Calculated properties

DFT (PBEsol) predicts that a manganese-on-tantalum substitution (3-fold site) in tantalum niobium molybdenum carbide (Ta2NbMoC3) (space group R3m, No. 160) (1 out of 8) has a density of states within about 0.4 eV of the Fermi energy of 0.378 states/eV per atom, a near-EF spin polarization of -7.59 %, a M_tot per cell of 2.904 μ_B and a largest local magnetic moment (spin contribution) of 2.501 μ_B.

SCAN+rVV10 predicts that a copper-on-magnesium substitution in magnesium titanium oxide (MgTi2O4) (space group I4_1/amd, No. 141) (1 out of 4) (remark: doubtful: the cells may differ in a second way, such as a distortion that only some of them made, so their differences needn't come from the stated change) has a density of states within about 0.4 eV of the Fermi energy of 0.410 states/eV per atom.

DFT (PBEsol) predicts that a germanium-on-arsenic substitution in yttrium iron arsenide (YFe4As2) (space group P4_2/mnm, No. 136) (1 out of 8) has a density of states within about 0.4 eV of the Fermi energy of 1.032 states/eV per atom, a near-EF spin polarization of -10.97 % and a largest local magnetic moment (spin contribution) of 0.909 μ_B.

DFT (r2SCAN) gives Hf6BGe2 (space group P31m, No. 157) a density of states within about 0.4 eV of the Fermi energy of 0.576 states/eV per atom.

rMS-RPBEl predicts that V3TeSe5 (space group Cm, No. 8) has a density of states within about 0.4 eV of the Fermi energy of 0.525 states/eV per atom.

optB88-vdW gives a potassium-on-strontium substitution in SrRu2BGe2 (space group P4/mmm, No. 123) (1 out of 4) a density of states within about 0.4 eV of the Fermi energy of 0.351 states/eV per atom.

r2SCAN+SOC gives an aluminum-on-tin substitution in zirconium tin nitride (Zr3SnN) (space group Cmcm, No. 63) (1 out of 6) a density of states within about 0.4 eV of the Fermi energy of 0.473 states/eV per atom.

TM predicts that Mo substituting for Ru in RuB2 (space group Pmmn) (1 in 8) (remark: doubtful: the average over energy may be far from the value at the Fermi level itself, and can even change the other way) has a density of states within about 0.4 eV of the Fermi energy of 0.204 states/eV per atom.

DFT-LDA gives a neutral Ti vacancy (site 1 of 4) in Ti7CN6 (space group C2/m) (42-atom cell) a density of states within about 0.4 eV of the Fermi energy of 0.350 states/eV per atom.

AM05 predicts that FeAlSi (space group I4mm) has a density of states within about 0.4 eV of the Fermi energy of 0.441 states/eV per atom, a near-EF spin polarization of -20.42 % and a largest local magnetic moment (spin contribution) of 0.926 μ_B.

hybrid DFT (HSE06) predicts that Li3AgGa2Al3 intermetallic (space group P-62m, No. 189) has a density of states within about 0.4 eV of the Fermi energy of 0.242 states/eV per atom.

hybrid DFT (HSE06) gives lutetium platinum silicide (LuPt2Si2) (space group P4/nmm, No. 129) a density of states within about 0.4 eV of the Fermi energy of 0.358 states/eV per atom.